First-principles data

r2SCAN+rVV10 shifted to the HSE06 gap predicts that Na4CeAc3S8 in R-3m has a photon energy at which the direct absorption coefficient reaches 1 μm⁻¹ of 5.16 eV, a calculated absorption onset relative to the band gap of 1.96 eV, a photon energy at which the direct absorption coefficient reaches 10 μm⁻¹ of 5.56 eV, a direct contribution to the absorption coefficient at 589 nm of 0.00 per μm and a limiting efficiency of a 0.5-micrometre-thick solar cell based on the direct absorption spectrum of 0.6 %.
r²SCAN gives rhombohedral KBBF in No. 167 an average electron effective mass of 0.59 mₑ.